Crystal, Case, Functional, Remark, ΔETS relative to the clean surface (gas-phase reference for both) [eV]
the reaction Ru(acac)3* → Ru(acac)2* + acac* on Ru(10-15) precovered with 5.9 NH per nm², "1.69 nm² cell, acac: acetylacetonate", optB88-vdW//rev-vdW-DF2, "the same calculation in rev-vdW-DF2 missed its lab check on clean surfaces' barriers; the layer rearranges into a higher form than its reference, and a lower one may exist; the search may have missed a lower arrangement of the layer; the clean surface was searched harder than the layer", 2.59
Ir(CH₂CHCH₂)(CO)₃* dissociation to Ir(CH₂CHCH)(CO)₃* + H* on CO/Ir(211) with 7.7 CO species/nm², lateral cell area: 1.82 nm², optB88-vdW//rev-vdW-DF2, "the same calculation in rev-vdW-DF2 missed its lab check on clean surfaces' barriers; only an estimate, as no saddle converged; it binds differently on the clean surface", 1.42
the reaction HCHO* → HCO* + H* on Mo(110) precovered with 2.3 acac per nm², "1.75 nm² cell, acac: acetylacetonate", RPBE//rev-vdW-DF2, the layer has a lower arrangement that the search missed; the clean surface's cell may differ in width, 0.47
reaction Rh(CH2CHCHCH2)(Cp)* → Rh(CH2CHCHCH)(Cp)* + H* on Rh(111) precovered with 1.9 (Cp) per nm², lateral cell area: 1.57 nm², r2SCAN+rVV10//rev-vdW-DF2, the same calculation in rev-vdW-DF2 missed its lab check on clean surfaces' barriers; the slab's lower magnetic state isn't used; it binds differently on the clean surface, 1.20